Computed values

Sr₂RuCuZn₆ (C2/m) by AM05 -> DOS within ~0.4 eV of EF 0.461 states/eV per atom
(1 0 0)-oriented KLi₂SbSe₄ surface (I4̄2m), 7.0 Å film by GW (G₀W₀@r2SCAN) -> calculated min. direct gap 4.398 eV
Li9NS3 (Pm-3m), neutral N-on-S antisite, 52-atom cell by WC -> total spin magnetic moment of the cell 1 Bohr magnetons, max. atomic spin moment ms 0.212 Bohr magnetons
(0 1 0)-oriented AgInZrTe₃ surface (P2₁/m), 4.1 Å film by DFT-LDA -> ionization potential 5.57 eV
(0 1 0)-oriented Ge₃O₄ surface (Pbam), 20.9 Å film by DFT-LDA -> electron affinity 4.14 eV
WIrO6 (Fm-3m) by HSE12s -> DOS within ~0.4 eV of EF 0.472 states/eV per atom
Sr3In2As4 (C2/m), (010) surface, 8.7 Å film by r2SCAN meta-GGA -> specific surface energy 0.73 J/m²
(1 1 0)-oriented PtIn₅ surface (I4/mcm), 7.0 Å film by vdW-DF-C09 -> DOS within ~0.2 eV of EF 0.513 states/eV per atom
Mg₆InSn (P4/mmm), Tl_In, 1 in 8 by r2SCAN meta-GGA -> substitution energy E_sub 0.26 eV
InAlPSb (R3m), Vac_P⁰ (next to 3 Al and 1 In), 32-atom cell, from the pure elements by SOGGA (remark: doubtful: it includes the strain energy of another functional's geometry) -> E_form 1.68 eV
Ta₃Nb₂N₅ (P6̄m2), Nᵢ⁰, 40-atom cell by HSE06 hybrid DFT -> DOS within ~0.4 eV of EF 0.080 states/eV per atom
(1 1 0)-oriented TiTaMn surface (I4mm), 10.7 Å film by HISS (remark: doubtful: it includes the strain energy of another functional's geometry) -> specific surface energy 2.94 J/m²
(1 0 1)-oriented CaV₂Ga₄ surface (I4/mmm), 4.0 Å film by HISS -> calculated band gap 0.00 eV
Sc₅CuS₈ (F4̄3m) by r2SCAN meta-GGA -> formation energy -1.97 eV per atom
In₈PAs₃Sb₄ (Pm), Vac_In⁰ (site 5 of 8), 32-atom cell, from the pure elements by DFT (PBEsol) -> E_form 2.37 eV
BaMgAg₂In (I4̄m2) by DFT (PBEsol) -> compression modulus 48 GPa
Ca₃GeN₃ (R3̄), Vac_Ca⁰, 28-atom cell, from the pure elements by r2SCAN+D3(BJ) (remark: doubtful: it includes the strain energy of another functional's geometry) -> E_form 3.97 eV
Mo₅CuAl₂ (P4̄m2) by DFT (PBEsol) -> DOS within ~0.4 eV of EF 0.632 states/eV per atom
boron monoselenide, B_Se⁰ in a sheet, 36-atom cell by WC (remark: doubtful) -> electron work function 5.56 eV
Rb₂Zn₃O₄ (C2/c) by HSE06 hybrid DFT -> calculated largest spacing between adjacent energy levels near the Fermi level 3.134 eV, calculated energy of the lowest unoccupied state relative to the highest occupied state 3.134 eV
Mg13Co (C2/m), neutral Mg vacancy (site 1 of 5), 28-atom cell, Mg-rich by r2SCAN-L (remark: doubtful: it includes the strain energy of another functional's geometry) -> E_form 0.91 eV
(0 0 1)-oriented Pd₅AuAl₆ surface (P2/m), 13.0 Å film by DFT (PBEsol) -> DOS within ~0.2 eV of EF 0.324 states/eV per atom
BaZnInGa2 (Imm2), (010) surface, 11.3 Å film by DFT (PBEsol) -> electron work function 3.59 eV
Cu₂TeCl₆ (R3̄) by HSE06+D3 -> unit-cell edge length a 6.504 angstrom, unit cell dimension c 18.67 angstrom, calculated density 3.404 g/cm3, mean distance to the closest neighbouring atom 2.283 angstrom, mean interlayer d-spacing 6.223 angstrom
Fr₂PtH₄ (I4/mmm) by DD-RSH-CAM -> calculated largest spacing between adjacent energy levels near the Fermi level 4.938 eV, calculated energy of the lowest unoccupied state relative to the highest occupied state 4.938 eV
(0 0 1)-oriented RbCdGeAs₂ surface (P1̄), 12.2 Å film by HSE06 hybrid DFT -> mean distance to the closest neighbouring atom 2.681 angstrom, distance between the top and bottom atomic planes of the slab 12.19 angstrom, shortest interatomic distance d_min 2.312 angstrom
VPt14Ni (P4/mmm), neutral H interstitial, 32-atom cell, from the pure elements by BLYP (remark: doubtful: it includes the strain energy of another functional's geometry) -> E_form 1.12 eV
(1 0 0)-oriented niobyl arsenate surface (P4/n), 6.6 Å film by optB86b-vdW -> ionization potential 8.19 eV
(0 0 1)-oriented orthorhombic BaCu₂Se₂ surface, 10.6 Å film by DFT (PBEsol) (remark: doubtful: this method may have relaxed the cell to another structure than the given one) -> ionization potential 2.96 eV
Sc₂ZrGaN (P4/mmm), Vac_Zr⁰, 30-atom cell by HSE12s+SOC -> DOS within ~0.4 eV of EF 0.409 states/eV per atom
Ca2HfPbO6 (P21/c), (010) surface, 11.6 Å film by HSE06 hybrid DFT -> specific surface energy 1.20 J/m²
(112̄0)-oriented TaMoN₂ surface (P6̄m2), 5.7 Å film by HSE06 hybrid DFT (remark: doubtful: it includes the strain energy of another functional's geometry) -> specific surface energy 2.56 J/m²